Calculated properties

Task: estimate the r2SCAN+rVV10 result for the band of the Hf-Cl stretch of Cl bonded to Hf (one mode per cell) at the reacting site after the step Hf-O-H* + HfCl4 → Hf-O-HfCl3* + HCl (earlier: HfCl4 binds at O-H and loses Cl as HCl, then H2O replaces the grafted group's Cl with OH, releasing HCl (three times)) on α-cristobalite SiO2(101) surface with 4.9 single silanol groups per nm² (1.6 nm² per periodic cell) (remark: not checked against measurements; the product may have lower forms; less sure, as it couples to atoms that were held).
Answer: IR intensity per cell with the field normal to the surface 0.3 km/mol